We ran DFT (r2SCAN) on orthorhombic YAlB in Cmcm, No. 63 and found that its crystallographic density Dx is 3.963 g/cc, its mean distance to the closest neighbouring atom is 2.278 angstrom, its cell parameter a is 3.775 angstrom, its cell length b is 11.02 angstrom, its lattice constant c is 5.106 angstrom and its B-site bond length averaged over the 2 nearest neighbours is 2.138 angstrom. When cubic LiMoOsAl in F-43m, No. 216 (+2.4% biaxial strain parallel to (001)) is calculated with DFT (r2SCAN), the crystallographic density Dx is 9.434 g/cc, the mean distance to the closest neighbouring atom is 2.636 angstrom, the minimum first-shell coordination distance d_min of Li is 2.636 angstrom, the maximum first-shell bond length around lithium is 2.636 angstrom and the strain component in the direction normal to (001) is -2.401 %. When Y3Zr in Pmm2 is calculated with DFT (r2SCAN), the crystallographic density Dx is 4.920 g/cc, the mean distance to the closest neighbouring atom is 3.404 angstrom, the cell parameter a is 3.541 angstrom, the cell length b is 5.493 angstrom, the lattice constant c is 6.211 angstrom and the Y-site bond length averaged over the 12 nearest neighbours is 3.503 angstrom. When trigonal SnSi5 in P3m1, No. 156 is calculated with DFT-PBEsol, the crystallographic density Dx is 3.234 g/cc, the mean distance to the closest neighbouring atom is 2.384 angstrom, the cell parameter a is 3.966 angstrom, the lattice constant c is 9.769 angstrom and the Sn-site bond length averaged over the 4 nearest neighbours is 2.527 angstrom. When Zn3HgSe4 in Cm is calculated with DFT (r2SCAN), the crystallographic density Dx is 6.081 g/cc, the mean distance to the closest neighbouring atom is 2.480 angstrom, the cell parameter a is 15.19 angstrom, the cell length b is 4.075 angstrom, the lattice constant c is 7.089 angstrom and the β (conventional cell) is 117.5 degrees. When tetragonal ZnV2Ga4 in I4/mmm, No. 139 is calculated with DFT (r2SCAN), the crystallographic density Dx is 6.907 g/cc, the mean distance to the closest neighbouring atom is 2.589 angstrom, the cell parameter a is 6.402 angstrom, the lattice constant c is 5.235 angstrom and the Zn-site bond length averaged over the 4 nearest neighbours is 2.577 angstrom. We ran DFT (r2SCAN) on trigonal LuHfNbO6 in P-31c, No. 163 and found that its crystallographic density Dx is 7.833 g/cc, its mean distance to the closest neighbouring atom is 2.032 angstrom, its cell parameter a is 5.318 angstrom, its lattice constant c is 9.388 angstrom and its Lu-site bond length averaged over the 6 nearest neighbours is 2.259 angstrom. When tetragonal BaZrCu in P4/nmm, No. 129 is calculated with DFT (r2SCAN), the crystallographic density Dx is 5.846 g/cc, the mean distance to the closest neighbouring atom is 2.894 angstrom, the cell parameter a is 4.747 angstrom and the Cu-site bond length averaged over the 4 nearest neighbours is 2.688 angstrom. We ran DFT-PBEsol on tetragonal RhNi in P4/mmm, No. 123 and found that its crystallographic density Dx is 11.18 g/cc, its mean distance to the closest neighbouring atom is 2.549 angstrom, its cell parameter a is 2.615 angstrom, its lattice constant c is 3.510 angstrom and its Rh-site bond length averaged over the 12 nearest neighbours is 2.571 angstrom. When trigonal Be3CdZn2S6 in P3m1, No. 156 is calculated with DFT (r2SCAN), the crystallographic density Dx is 3.595 g/cc, the mean distance to the closest neighbouring atom is 2.195 angstrom, the cell parameter a is 3.657 angstrom, the lattice constant c is 18.44 angstrom and the S-site bond length averaged over the 4 nearest neighbours is 2.269 angstrom. We ran DFT (r2SCAN) on cubic V3In in Pm-3n, No. 223 and found that its crystallographic density Dx is 7.343 g/cc, its mean distance to the closest neighbouring atom is 2.546 angstrom, its cell parameter a is 4.947 angstrom and its V-site bond length averaged over the 14 nearest neighbours is 2.874 angstrom. When Heusler MnCo2Ti in Fm-3m, No. 225 is calculated with DFT (r2SCAN) (remark: doubtful), the crystallographic density Dx is 7.327 g/cc, the mean distance to the closest neighbouring atom is 2.532 angstrom, the cell parameter a is 5.848 angstrom and the Ti-site bond length averaged over the 8 nearest neighbours is 2.532 angstrom.